First-principles data

Task: estimate the r²SCAN+rVV10 result for the band of the bend of OH bonded to two Al and Ti (mixed with the bend of OH bonded to two Al; the highest in wavenumber of 4 such; one mode per cell) at the reacting site after the step O-SiMe3* + TiCl4 → O-TiCl3* + SiMe3Cl (earlier: SiMe3(NMe2) binds at O-H and loses NMe2 as HNMe2) on surface-hydroxylated α-Al<sub>2</sub>O<sub>3</sub>(0001) with bridge-bonded OH at an areal density of 15.3 nm⁻² (A<sub>cell</sub> = 1.4 nm²) (remark: such values missed their lab check in r2SCAN+rVV10; the product may have lower forms).
Answer: ν̃_harm 1140 cm-1 and ν̃_harm with H replaced by ²H 838 cm-1

Task: estimate the r²SCAN+rVV10 result for the band of the antisymmetric C-H stretch of CH3 bonded to Si (2 modes per cell) at the reacting site after the step Ga(CH3)3(g) → Ga(CH3)2* + CH3* (at two bonded surface atoms (bare Si and bare Si)) on Si(110) covered with hydrogen except at the reacting site (A<sub>cell</sub> = 1.3 nm²) (remark: the product may have lower forms).
Answer: intensity-weighted centroid of the harmonic frequencies 3103 cm-1, anharmonicity-corrected wavenumber (Morse model) 2974 cm-1 and ν̃_harm with H replaced by ²H 2296 cm-1

Task: estimate the DFT (PBEsol) result for the band of the rock of CH3 bonded to Si (the highest in wavenumber of 3 such; 3 modes per cell) at the reacting site after the step O-H* + SiMe3(NMe2) → O-SiMe3* + HNMe2 on (101) surface of low cristobalite (SiO<sub>2</sub>) carrying 2.4 Me3SiO and 2.4 OH groups per nm² (A<sub>cell</sub> = 1.6 nm²) (remark: such values missed their lab check in r2SCAN+rVV10; one of several forms of this termination; the product may have lower forms).
Answer: intensity-weighted centroid of the harmonic frequencies 832 cm-1

Task: estimate the rev-vdW-DF2 result for the band of the antisymmetric C-H stretch of CH3 bonded to C (2 modes per cell) at the reacting site after the step O-H* + Si(nPr)Cl3 → O-Si(nPr)Cl2* + HCl on (-111) facet of monoclinic HfO<sub>2</sub> hydroxylated to 2.3 terminal and 2.3 bridging OH sites per nm² (A<sub>cell</sub> = 1.3 nm²) (remark: such values missed their lab check in r2SCAN+rVV10; the product may have lower forms).
Answer: intensity-weighted centroid of the harmonic frequencies 3002 cm-1

Task: estimate the r²SCAN+rVV10 result for the band of the C-H stretch of CH2 bonded to C and N (the higher in wavenumber of 2 such; one mode per cell) at the reacting site after the step Ge-H* + Hf(NEtMe)4 → Ge-NEtMe* + HfH(NEtMe)3 on hydrogen-terminated germanium (100)-(2×1) with one hydrogen atom at each end of every dimer (A<sub>cell</sub> = 1.3 nm²) (remark: the product may have lower forms).
Answer: ν̃_harm 2992 cm-1, anharmonicity-corrected wavenumber (Morse model) 2857 cm-1 and ν̃_harm with H replaced by ²H 2209 cm-1

Q: What does r2SCAN meta-GGA give for the S-F pair (S<sub>N</sub>–F<sub>i</sub>) in wurtzite GaN (charge 0, Cs symmetry, local vibrational mode: the 5th highest of 7, in a phonon gap) (remark: its lab check passed, but had no case like this)?
A: The ν<sub>harm</sub> is 390 cm-1 and the harmonic wavenumber ω for ³⁴S labelling of a single ³²S site at a distance of 2.35 Å from the defect F atom is 387 cm-1.

Task: estimate the r²SCAN+rVV10 result for the band of the C-C stretch of CH3 bonded to C (one mode per cell) at the reacting site before the step Et* + H* → C2H6 (earlier: C2H6 dissociates at a bond to H) on bare Ru(0001) surface (A<sub>cell</sub> = 1.0 nm²) (remark: such values missed their lab check in r2SCAN+rVV10).
Answer: ν̃_harm 975 cm-1

Q: What does r²SCAN+rVV10 give for the band of the twist of NH2 bonded to Hf and Si (mixed with the wag of NH2 bonded to Hf and Si; 2 modes per cell) at the reacting site before the step N-HfCl3* + N2H4 → N-HfCl2(NHNH2)* + HCl (earlier: HfCl4 binds at N-H and loses Cl as HCl) on (0001) face of beta-Si<sub>3</sub>N<sub>4</sub> carrying 6.0 NH<sub>2</sub> sites and 6.0 NH sites per nm² (A<sub>cell</sub> = 1.5 nm²) (remark: such values missed their lab check in r2SCAN+rVV10)?
A: The intensity-weighted centroid of the harmonic frequencies is 972 cm-1 and the ν̃_harm with H replaced by ²H is 743 cm-1.

Q: What does r2SCAN meta-GGA give for the B-O pair (B<sub>Si</sub>–O<sub>C</sub>) in zinc-blende SiC (3C polytype, charge +1, C3v symmetry, local vibrational mode: the only one, mostly of atoms other than the defect's B and O, 2-fold degenerate, in a phonon gap) (remark: its lab check passed, but had no case like this)?
A: The ν<sub>harm</sub> is 700 cm-1 and the ω<sub>harm</sub> (defect B: ¹¹B → ¹⁰B) is 702 cm-1.

Task: estimate the rev-vdW-DF2 result for the band of the skeletal bend at CH bonded to two C and two Mo (2 modes per cell) at the reacting site after the step RuCp2 → Ru(C5H5)* + C5H5* on bare Mo(110) surface (A<sub>cell</sub> = 1.1 nm²) (remark: such values missed their lab check in r2SCAN+rVV10; the product may have lower forms).
Answer: intensity-weighted centroid of the harmonic frequencies 553 cm-1

Task: estimate the r²SCAN+rVV10 result for a gain peak (mostly the O-H stretch of weakly hydrogen-bonded OH bonded to three In) in the infrared difference spectrum (after less before, reacting groups only, field normal to the surface, 20 cm-1 line width) of the step O-H* + HfCl4 → O-HfCl3* + HCl on hydroxylated (111) facet of bixbyite-structured In<sub>2</sub>O<sub>3</sub> with 3.4 bridged OH groups/nm² (A<sub>cell</sub> = 1.8 nm²) (remark: such values missed their lab check in r2SCAN+rVV10; the product may have lower forms).
Answer: ν̃_harm 3647 cm-1

Task: estimate the DFT (PBEsol) result for the band of the O-H stretch of OH bonded to Ga (one mode per cell) at the reacting site before the step O-ZrCl3* + H2O → O-ZrCl2(OH)* + HCl (earlier: ZrCl4 binds at O-H and loses Cl as HCl) on amorphous InGaZnO<sub>4</sub> with a surface OH density of 6.9 nm⁻² (A<sub>cell</sub> = 1.2 nm²) (remark: such values missed their lab check in r2SCAN+rVV10; one small patch, and a learned potential made the glass; other bonds also changed, which the equation doesn't show).
Answer: ν̃_harm 3703 cm-1

Task: estimate the DFT (PBEsol) result for the band of the antisymmetric Rh-O stretch of O bonded to three Rh (4 modes per cell) at the reacting site after the step O2 → O* + O* (O2 dissociates at its O-O bond) on bare Rh(111) surface (A<sub>cell</sub> = 1.0 nm²) (remark: such values missed their lab check in r2SCAN+rVV10; the product may have lower forms).
Answer: intensity-weighted centroid of the harmonic frequencies 386 cm-1

Task: estimate the r2SCAN meta-GGA result for the N-Ta pair (N<sub>Se</sub>–Ta<sub>W</sub>) in 2H-WSe<sub>2</sub> (P6<sub>3</sub>/mmc) (2H polytype, at the measured lattice, charge 0, Cs symmetry, local vibrational mode: the highest of 4).
Answer: ν<sub>harm</sub> 616 cm-1 and harmonic vibrational frequency with the defect's ¹⁴N replaced by ¹⁵N 596 cm-1